DFT results

Crystal & Symmetry & System & Functional & Remark & Result & measured \\
\hline
AlP & P4_2/mnm & sulfur incorporated on the phosphorus sublattice (S_{P}), site fraction 1/32 & r2SCAN & - & computed largest spacing between adjacent energy levels near the Fermi level 2.102 eV; computed HOMO-LUMO gap 0.000 eV & undoped AlP (phase not stated): band gap = 2.5 eV (rounded value) \\
CaAsSe3 & P1 & - & MS-B86bl & - & computed largest spacing between adjacent energy levels near the Fermi level 1.423 eV; computed HOMO-LUMO gap 1.423 eV & - \\
BaTiO3 & P21/m & Sc substituting for Ba, 1 in 6 & DD-r2SCANH & - & computed largest spacing between adjacent energy levels near the Fermi level 3.604 eV; computed HOMO-LUMO gap 3.168 eV; net magnetic moment of the simulation cell (spin only) 1 μB; largest local magnetic moment (spin contribution) 0.635 μB & undoped BaTiO3 (tetragonal perovskite): band gap = 3.2 eV (approximate value) \\
Zn3Se2Te & P3m1 & - & LDA & - & computed largest spacing between adjacent energy levels near the Fermi level 0.330 eV; computed HOMO-LUMO gap 0.330 eV & - \\
KBS2 & R-3c & cesium incorporated on the potassium sublattice (Cs_{K}), site fraction 1/6 & HSE06 & - & computed largest spacing between adjacent energy levels near the Fermi level 3.831 eV; computed HOMO-LUMO gap 3.831 eV & - \\
MgV2O2F6 & C2 & neutral F interstitial, 33-atom cell & r2SCAN & - & computed largest spacing between adjacent energy levels near the Fermi level 1.911 eV; computed HOMO-LUMO gap 0.000 eV & - \\
Ac2GeI2 & R-3m & - & rev-vdW-DF2 & - & computed largest spacing between adjacent energy levels near the Fermi level 0.404 eV; computed HOMO-LUMO gap 0.404 eV & - \\
Pb7S3Se2Te2 & P1 & iodine incorporated on the selenium sublattice (I_{Se}) (site 2 of 2), site fraction 1/4 & PBEsol & - & computed largest spacing between adjacent energy levels near the Fermi level 0.308 eV; computed HOMO-LUMO gap 0.000 eV & - \\
Y2Sc4O9 & Cm & - & r2SCANh & - & computed largest spacing between adjacent energy levels near the Fermi level 5.063 eV; computed HOMO-LUMO gap 5.063 eV & - \\
β-Ge3N4 & P6_3/m & rhodium incorporated on the germanium sublattice (Rh_{Ge}), site fraction 1/18 & MS0 & - & computed largest spacing between adjacent energy levels near the Fermi level 0.850 eV; computed HOMO-LUMO gap 0.850 eV & - \\
Ruddlesden-Popper Ba2SnO4 & I4/mmm & molybdenum incorporated on the tin sublattice (Mo_{Sn}), site fraction 1/5 & HSE06 & - & computed largest spacing between adjacent energy levels near the Fermi level 2.082 eV; computed HOMO-LUMO gap 1.792 eV; net magnetic moment of the simulation cell (spin only) 2 μB; largest local magnetic moment (spin contribution) 1.636 μB & - \\
BaSi2 & P4_332 & cerium incorporated on the barium sublattice (Ce_{Ba}), site fraction 1/8 & LC-ωPBE & doubtful: the moment doesn't fit the electron count, so bands are partly filled on this k-mesh & computed largest spacing between adjacent energy levels near the Fermi level 2.198 eV; computed HOMO-LUMO gap 0.000 eV; net magnetic moment of the simulation cell (spin only) 1.25 μB; largest local magnetic moment (spin contribution) 1.007 μB & undoped BaSi2 (phase not stated): band gap = 1.3 eV (indirect, approximate) \\
B5As3Sb2 & C2 & tellurium incorporated on the antimony sublattice (Te_{Sb}), site fraction 1/6 & HSE06 & - & computed largest spacing between adjacent energy levels near the Fermi level 1.469 eV; computed HOMO-LUMO gap 0.000 eV & - \\
Mg6SnO8 & Fm-3m & Cu substituting for Mg, 1 in 24 & HSE06 & - & computed largest spacing between adjacent energy levels near the Fermi level 3.456 eV; computed HOMO-LUMO gap 3.456 eV; net magnetic moment of the simulation cell (spin only) 1 μB; largest local magnetic moment (spin contribution) 0.776 μB & - \\
InGa6P7 & R3 & Al substituting for Ga (site 1 of 2), 16.7% Al & DD-r2SCANH & - & computed largest spacing between adjacent energy levels near the Fermi level 2.447 eV; computed HOMO-LUMO gap 2.447 eV & - \\
Ga3AlPAs3 & P3m1 & - & HSE06 & - & computed largest spacing between adjacent energy levels near the Fermi level 1.696 eV; computed HOMO-LUMO gap 1.696 eV & - \\